Relaxed structures from a DFT study of a Ga vacancy near the interface of SiO2 on GaN(1-100)

They can include metastable forms and reference structures, such as a clean host or a free molecule. Learned potentials proposed many of the starting structures, and made any amorphous part.

A periodic cell (Ga159H8N160O140Si70, charge -3), relaxed in HSE06:
537
Lattice="12.7344 10.3688 0 -12.7344 10.3688 0 -0.7418 0.9081 25.2844" pbc="T T T"
N -1.834 15.389 0.404
N -1.845 4.639 0.477
N 1.428 10.087 0.469
N 4.561 4.836 0.633
Ga 1.33 8.124 0.598
N -1.995 9.773 0.629
N 10.856 9.886 0.65
N -11.257 10.026 0.607
N 4.602 15.213 0.633
Ga -1.809 18.257 0.636
Ga 1.394 18.398 0.623
Ga -1.831 2.693 0.652
Ga 1.405 2.779 0.699
N -5.015 4.583 0.714
N 1.387 4.729 0.68
Ga -1.793 7.885 0.727
Ga -4.961 8.016 0.697
Ga 7.723 8.006 0.715
Ga -0.452 11.059 0.734
Ga 1.435 13.218 0.655
N -5.017 14.994 0.7
N 1.438 15.172 0.653
Ga -8.161 8.069 0.814
Ga 4.518 8.065 0.795
N -8.095 10.019 0.831
N 4.577 10.021 0.804
Ga -8.131 13.244 0.811
Ga 4.615 13.244 0.802
N -5.034 9.962 0.864
N 7.678 9.984 0.921
Ga 7.744 13.035 0.955
Ga -4.937 13.069 0.973
Ga -0.281 15.726 1.433
Ga -0.211 0.206 1.503
Ga -0.245 5.421 1.496
Ga -3.339 15.701 1.515
N -0.212 2.158 1.596
Ga -3.397 5.327 1.58
Ga 6.181 5.418 1.645
Ga 2.955 5.497 1.587
N -0.169 7.355 1.636
Ga 2.88 10.689 1.649
N -0.021 12.599 1.617
Ga 2.979 15.853 1.596
N -3.421 17.708 1.639
N -0.172 17.757 1.581
Ga -6.551 5.422 1.663
N -3.401 7.256 1.669
N -6.553 7.364 1.684
N 2.883 7.439 1.654
N 6.124 7.367 1.69
Ga 9.342 10.545 1.732
Ga -9.731 10.646 1.694
Ga -3.383 10.591 1.734
N -9.756 12.594 1.692
N 3.035 12.629 1.676
N 2.947 17.799 1.676
Ga 6.105 10.624 1.827
Ga -6.548 10.657 1.819
N -3.437 12.44 1.821
N 9.4 12.491 1.761
N -6.638 12.588 1.837
N 6.129 12.563 1.84
Ga -0.218 2.805 3.427
N -0.226 4.76 3.373
N 2.969 4.807 3.432
Ga -0.226 13.137 3.357
N -3.387 15.142 3.423
N -0.223 15.147 3.355
N 2.98 15.182 3.439
Ga -0.203 18.353 3.407
N -0.204 20.33 3.39
Ga -3.367 2.794 3.544
Ga 2.973 2.852 3.502
N -3.389 4.74 3.451
Ga -9.787 8.018 3.502
Ga -6.561 8.003 3.518
Ga -3.377 7.957 3.489
Ga 2.917 8.04 3.485
Ga 6.144 7.991 3.519
Ga 9.344 7.955 3.461
Ga -0.204 8.052 3.457
N -0.222 9.923 3.545
N 9.347 9.921 3.545
N -9.761 9.978 3.506
N 2.942 9.994 3.473
Ga -3.351 13.164 3.498
Ga 2.949 13.213 3.491
N -6.585 15.171 3.498
N 6.158 15.16 3.504
N -3.391 9.888 3.553
N 6.131 9.944 3.609
N -6.574 9.951 3.601
Ga -6.57 13.214 3.606
Ga 6.144 13.208 3.608
Ga 1.355 5.428 4.342
Ga -1.782 15.762 4.324
Ga 1.339 15.777 4.323
N -1.768 2.163 4.428
N 1.365 2.195 4.392
Ga -4.966 5.41 4.4
Ga -1.785 5.404 4.357
Ga 4.546 5.444 4.39
N -4.979 7.348 4.44
N -1.784 7.33 4.416
N -8.184 7.386 4.427
N 1.369 7.358 4.432
N 4.523 7.39 4.424
N 7.75 7.362 4.427
Ga -11.376 10.607 4.368
Ga -8.179 10.617 4.446
Ga -4.946 10.606 4.447
Ga -1.76 10.577 4.377
Ga 1.308 10.622 4.357
Ga 4.507 10.615 4.435
Ga 7.754 10.582 4.447
Ga 10.964 10.574 4.382
N -1.769 12.542 4.43
N 1.375 12.581 4.416
Ga -4.954 15.778 4.376
Ga 4.546 15.806 4.396
N -1.778 17.729 4.39
N 1.361 17.742 4.413
N 7.767 12.542 4.466
N -8.198 12.57 4.467
N -4.978 12.558 4.498
N 4.537 12.57 4.464
Ga -1.79 2.818 6.242
Ga 1.367 2.829 6.218
N -4.972 4.775 6.249
N -1.795 4.769 6.221
N 1.366 4.781 6.205
N 4.556 4.796 6.243
Ga -1.78 8.016 6.229
Ga 1.371 8.03 6.243
Ga 7.753 8 6.25
N -11.363 9.966 6.22
N 10.952 9.952 6.234
Ga -1.789 13.188 6.223
Ga 1.364 13.198 6.216
N -4.976 15.159 6.244
N -1.797 15.153 6.209
N 1.368 15.163 6.203
N 4.561 15.163 6.246
Ga -1.779 18.362 6.22
Ga 1.371 18.375 6.238
Ga -8.183 8.015 6.259
Ga -4.974 8.011 6.258
Ga 4.535 8.018 6.256
N -8.185 9.966 6.274
N -4.982 9.959 6.29
N -1.807 9.959 6.274
N 1.386 9.975 6.252
N 4.54 9.969 6.271
N 7.754 9.954 6.282
Ga -8.179 13.21 6.27
Ga -4.97 13.202 6.283
Ga 4.547 13.205 6.268
Ga 7.763 13.19 6.275
Ga -0.213 5.427 7.144
Ga 2.95 5.434 7.134
Ga -0.209 10.599 7.147
Ga 9.361 10.594 7.149
Ga -6.571 15.796 7.143
Ga -3.375 15.783 7.144
Ga -0.217 15.786 7.138
Ga 2.949 15.797 7.13
Ga 6.164 15.794 7.147
N -0.211 2.181 7.165
Ga -3.375 5.418 7.152
N -6.588 7.375 7.177
N -3.372 7.365 7.17
N -0.198 7.374 7.213
N 2.952 7.382 7.215
N 6.14 7.379 7.171
Ga -9.782 10.605 7.153
Ga -6.582 10.609 7.158
Ga -3.378 10.607 7.166
Ga 2.947 10.612 7.166
Ga 6.142 10.602 7.15
N -9.782 12.56 7.155
N -6.581 12.566 7.188
N -3.379 12.565 7.204
N -0.213 12.559 7.173
N 2.958 12.568 7.169
N 6.16 12.56 7.174
N 9.357 12.551 7.191
N -3.371 17.739 7.159
N -0.197 17.743 7.206
N 2.956 17.752 7.204
Ga -0.204 20.963 7.152
Ga -0.219 2.833 8.977
N -3.379 4.78 9.005
N -0.217 4.79 9
N 2.955 4.794 8.98
Ga -6.591 8.017 9.001
Ga -3.364 8.018 8.984
Ga -0.181 8.019 9.049
Ga 6.14 8.015 8.997
N -9.776 9.968 8.993
N -6.592 9.967 8.993
N -3.389 9.972 9.014
N -0.205 9.965 9.006
N 2.962 9.971 9.01
N 6.144 9.966 8.987
N 9.354 9.968 8.993
Ga -9.771 13.205 8.964
Ga -6.57 13.211 8.997
Ga -3.388 13.203 9.023
Ga -0.223 13.2 8.979
Ga 2.961 13.206 8.972
Ga 6.164 13.207 8.989
Ga 9.345 13.199 9.016
N -6.566 15.165 8.999
N -3.381 15.155 9.006
N -0.22 15.16 8.999
N 2.956 15.165 8.978
N 6.17 15.16 8.997
Ga -3.364 18.38 8.977
Ga -0.18 18.379 9.046
Ga 2.957 18.391 9.048
N -0.202 20.329 8.995
Ga 2.956 8.027 9.053
N -1.797 2.197 9.942
N 1.373 2.176 9.864
Ga -4.966 5.407 9.925
Ga -1.802 5.413 9.945
Ga 4.558 5.442 9.873
Ga 1.371 5.456 9.907
N -4.972 7.359 9.866
N 7.764 7.36 9.862
Ga -11.353 10.579 9.928
Ga -8.184 10.594 9.905
Ga -5.001 10.626 9.877
Ga -1.788 10.608 9.909
Ga 1.378 10.58 9.935
Ga 4.553 10.595 9.908
Ga 7.738 10.622 9.864
Ga 10.948 10.606 9.901
N 1.369 12.547 9.876
N -8.17 12.555 9.878
N 4.569 12.555 9.878
Ga -4.965 15.775 9.93
Ga -1.804 15.778 9.947
Ga 1.37 15.819 9.902
Ga 4.558 15.809 9.868
N -8.185 7.391 9.985
N -1.781 7.366 9.958
N 4.55 7.392 9.987
N -4.995 12.583 9.965
N -1.799 12.57 9.958
N 7.742 12.578 9.953
N -1.781 17.734 9.951
N 1.401 7.399 10.088
N 1.402 17.765 10.08
Ga 1.385 2.874 11.631
Ga -4.964 8.039 11.642
Ga 7.774 8.038 11.638
Ga 1.375 13.236 11.645
N 1.363 4.836 11.725
N 4.564 4.807 11.683
N -8.203 9.96 11.732
N -5.017 9.982 11.683
N -1.785 9.955 11.734
N 4.537 9.962 11.735
N 7.724 9.983 11.671
N 10.952 9.954 11.723
Ga -8.177 13.218 11.667
Ga 4.556 13.216 11.666
N 1.361 15.199 11.72
N 4.563 15.172 11.676
Ga -1.787 2.848 11.771
N -4.949 4.777 11.791
N -1.826 4.796 11.806
Ga -8.16 8.024 11.84
Ga -1.777 8.007 11.771
Ga 4.579 8.028 11.839
N -11.344 9.93 11.757
N 1.385 9.934 11.769
Ga -5.017 13.204 11.815
Ga -1.791 13.215 11.784
Ga 7.718 13.204 11.804
N -4.945 15.148 11.803
N -1.828 15.165 11.811
Ga -1.776 18.374 11.763
Ga 1.408 8.013 12.007
Ga 1.41 18.378 12
N -9.78 12.601 12.523
N 2.953 12.597 12.527
N -0.151 2.145 12.603
N -6.485 7.336 12.611
N 6.255 7.338 12.611
N -3.416 7.425 12.648
Ga -3.41 10.581 12.591
Ga 9.328 10.585 12.582
N -0.163 12.516 12.639
N 9.343 12.518 12.637
Ga -6.585 15.749 12.649
Ga 6.148 15.748 12.641
Ga 2.985 15.774 12.644
N -3.412 17.796 12.647
Ga 2.987 5.416 12.653
Ga -6.603 10.546 12.667
Ga -0.202 10.544 12.698
Ga 6.139 10.549 12.662
Ga -9.773 10.617 12.714
Ga 2.962 10.615 12.717
N -6.641 12.511 12.732
N -3.396 12.516 12.651
N 6.099 12.513 12.727
Ga -0.212 15.735 12.745
Ga -0.197 20.911 12.684
Ga -3.397 5.443 12.794
Ga -0.215 5.363 12.753
Ga -3.39 15.813 12.812
N -0.242 7.32 12.916
N -0.242 17.689 12.899
N 3.109 7.374 13.106
N 3.102 17.728 13.103
H -3.371 12.784 13.634
H 9.368 12.789 13.62
O 2.9 14.815 14.149
Si 0.049 2.746 14.234
O 2.886 4.452 14.156
O -6.646 9.535 14.191
O 6.108 9.542 14.187
O -3.572 9.772 14.19
O 9.166 9.78 14.182
H -9.85 10.293 14.2
H 2.884 10.292 14.202
Si -9.833 13.237 14.16
Si 2.906 13.232 14.164
O -6.745 14.78 14.181
O 5.985 14.786 14.174
Si -3.512 18.557 14.246
O -0.208 4.32 14.253
Si -6.365 7.966 14.253
Si 6.381 7.973 14.25
Si -3.52 8.18 14.251
O -0.236 9.612 14.275
Si 0.05 13.14 14.263
Si -6.974 13.211 14.33
Si 5.764 13.217 14.324
O -0.172 14.72 14.257
O -0.21 19.973 14.257
Si -0.59 8.074 14.516
Si -0.58 18.441 14.5
O -3.322 5.052 14.576
O -3.273 15.432 14.599
O 1.519 2.309 14.788
O -8.458 12.731 14.823
O 1.522 12.683 14.8
O 4.285 12.725 14.821
O -7.523 7.075 14.946
O 5.221 7.087 14.945
Si 3.645 7.493 14.877
O -4.909 7.608 14.89
O 7.837 7.611 14.887
O -2.135 7.752 14.938
Si 3.63 17.827 14.875
O -2.125 18.135 14.93
O -1.038 1.855 15.025
O -1.052 12.327 15.111
O -6.066 12.537 15.449
O 6.686 12.564 15.443
O -9.067 8.893 15.669
O 3.703 8.926 15.676
O 0.159 17.743 15.746
O 2.857 6.464 15.834
O 0.151 7.387 15.768
O 2.854 16.793 15.839
Si -3.39 4.682 16.133
Si -3.386 15.117 16.17
O -2.457 3.41 16.447
Si -1.411 2.226 16.544
O -4.847 14.538 16.507
O -4.866 4.198 16.555
Si -1.359 12.719 16.643
O -2.356 13.954 16.613
Si -5.466 13.104 16.832
Si 7.236 13.126 16.849
O -2.976 5.77 17.243
O -4.463 11.908 17.153
O 8.184 11.897 17.214
O -0.07 2.73 17.27
Si -8.847 9.139 17.271
Si 3.91 9.175 17.282
O 10.717 11.33 17.332
O -3.153 16.279 17.264
Si 0.107 7.59 17.386
O -1.949 11.451 17.443
O 0.015 13.155 17.353
Si 0.089 17.948 17.364
Si 2.805 6.426 17.465
Si 2.773 16.761 17.469
O 0.417 9.163 17.586
O -9.941 10.277 17.632
O 2.802 10.301 17.64
O 0.402 19.52 17.563
O 1.263 6.588 17.924
O 3.646 7.719 17.95
O 1.234 16.947 17.919
O -9.11 7.684 17.95
O -7.456 9.609 17.971
O 5.294 9.64 18.004
O 3.457 5.117 18.138
O -6.44 13.346 18.076
O 6.227 13.387 18.065
O -1.234 7.296 18.215
Si -3.371 11.464 18.215
Si 9.352 11.473 18.195
O 3.37 15.433 18.16
O -1.257 17.657 18.178
Si -11.295 9.977 18.466
Si 1.459 9.986 18.49
Si -2.589 6.511 18.616
Si -2.626 16.932 18.642
O -3.716 10.004 18.717
Si 0.445 2.509 18.781
O 8.992 10.084 18.846
Si 0.407 12.869 18.895
O 1.712 3.426 18.968
O -3.838 7.467 18.981
O -11.928 11.332 19.015
O 0.829 11.33 19.07
O -3.78 17.938 19.145
O 1.603 13.841 19.241
Si 3.117 4.056 19.325
O 9.528 12.673 19.264
O -3.339 12.569 19.391
O 4.114 13.165 19.402
Si 3.077 14.392 19.381
Si -6.962 12.941 19.544
Si 5.706 12.956 19.523
O -8.539 13.246 19.459
Si -7.104 9.842 19.566
Si 5.634 9.876 19.602
Si -4.183 8.849 19.726
O 1.877 8.995 19.665
O 1.844 19.378 19.664
O -0.684 2.967 19.818
O -6.693 11.381 19.796
O 6.055 11.419 19.811
Si 8.552 8.939 19.874
O -0.813 13.222 19.861
O -2.308 15.995 19.938
O -2.299 5.638 19.969
O -5.79 8.965 19.974
O 6.934 9.006 20.063
Si -2.067 2.4 20.414
O -8.418 9.566 20.49
O 4.314 9.616 20.516
Si -2.193 12.745 20.534
O 6.362 13.814 20.732
O 3.01 4.746 20.77
Si -9.813 8.781 20.828
Si 2.942 8.791 20.846
O -6.258 13.747 20.756
O 3.173 15.068 20.828
O 3.402 7.269 20.922
O 10.932 11.256 20.861
O 3.334 17.613 20.893
O -3.26 8.96 21.052
O -1.969 11.269 21.111
O -4.583 15.741 21.119
O -4.55 5.297 21.175
O 5.437 5.711 21.209
O 9.423 9.138 21.232
O 5.512 16.226 21.227
Si -2.948 5.066 21.356
Si -2.982 15.511 21.355
O -2.606 3.484 21.472
Si 3.855 5.876 21.535
O -2.685 13.917 21.515
Si 3.915 16.285 21.541
Si -6.019 15.139 21.554
Si 6.697 15.164 21.559
O -0.635 8.982 21.698
Si -2.049 9.79 21.764
O -0.672 19.374 21.787
Si -2.006 20.311 21.795
O -10.67 9.148 22.128
O 2.067 9.146 22.133
O -2.364 5.711 22.748
O -2.413 16.244 22.695
Si 0.579 9.318 22.766
Si 0.591 19.662 22.802
O 0.322 10.913 23.03
O 3.445 5.787 23.102
O -12.392 10.878 23.115
O 3.518 16.198 23.109
O 10.558 10.591 23.244
O -5.972 15.044 23.162
O 6.69 15.04 23.173
O -2.391 10.009 23.3
O -4.503 11.229 23.748
O 2.673 11.281 23.742
O 8.217 11.011 23.856
O -7.3 11.085 23.87
O 5.441 11.073 23.889
O -10.093 11.237 23.854
O -4.491 17.034 23.915
O -4.43 6.545 23.96
O -7.068 6.818 24.141
O 5.612 6.764 24.095
O 0.53 8.479 24.134
Si -2.87 16.971 24.119
Si -2.831 6.383 24.169
Si -2.936 11.202 24.227
Si 1.139 11.696 24.174
O -2.395 18.506 24.213
O 0.575 18.802 24.155
Si -5.818 5.832 24.277
Si 9.738 11.423 24.31
Si -11.62 11.648 24.278
O -1.969 12.458 24.31
O 0.945 13.273 24.324
Si -5.811 16.224 24.26
O -2.687 2.624 24.397
O 0.79 2.838 24.376
Si 4.031 6.603 24.37
Si 4.074 17.004 24.388
O -2.216 7.792 24.492
O -9.214 8.116 24.523
O 3.482 8.086 24.514
H -5.582 8.695 24.47
H 6.949 8.73 24.484
Si -5.866 11.579 24.537
Si -8.692 11.673 24.504
Si 4.034 11.675 24.485
O -8.72 13.266 24.539
O 4.123 13.266 24.543
Si 6.865 11.522 24.565
O -5.918 13.142 24.692
O 6.988 13.096 24.666
H 0.665 5.98 25.002
H 0.719 16.439 24.982
